Calculated properties

| crystal | space group | case | method | result |
|---|---|---|---|---|
| Sr2HgO2Br2 | C2/m | Zn incorporated on the Hg sublattice, 1 in 4 | HSE06 | a-axis lattice constant 11.88 angstrom; cell parameter along the b axis 4.051 angstrom; cell length c 8.066 angstrom; ⟨d_NN⟩ (dopant site, 2-fold coordination) 1.798 angstrom; lattice volume change on a per-atom basis -1.554 % |
| La4Ge2As | I-42d | Si incorporated on the As sublattice, 1 in 4 | SevenNet-l3i5 (machine-learned potential) | ΔE_sub 1.78 eV |